DFT results

crystal & symmetry & case & measured & method & result \\
\hline
3C-SiC & F-43m & (110) surface, 9.3 Å film, hydrogen-capped & - & PBE & surface energy referenced to the bulk and molecular H$_2$ -0.113 J/m^2 \\
NiPtGeSi (100) surface & Pmn2$_1$ & t$_{film}$ = 3.5 Å & - & PBE & workfunction 4.79 eV \\
InN (11$\bar{2}$0) surface & - & t$_{film}$ = 5.3 Å & InN (P63mc): electron affinity = 5.7 eV & PBE & E$_{vac}$ − E$_{CBM}$ 4.61 eV \\
TiNbSi4 & C2 & Hf substituting for Ti, 1 in 5 & - & PBEsol & ΔE$_{sub}$ 0.25 eV \\